With r²SCAN+rVV10, we obtain for W3F16 (space group P-1) a net magnetic moment of 0.00 μB per atom.

With HSE06+D3, we obtain for Cs4Li3MgBiTe3 (space group C2/m, no. 12) a formation energy of -1.08 eV per atom.

With r²SCAN+rVV10, we obtain for La3NTe (space group Pnma, no. 62) a shear modulus of 34 GPa and a Young's modulus of 86 GPa.

With DFT-HSE06, we obtain for LuAgCu3In3Si4S16 (space group P-4, no. 81) a calculated band gap of 2.81 eV.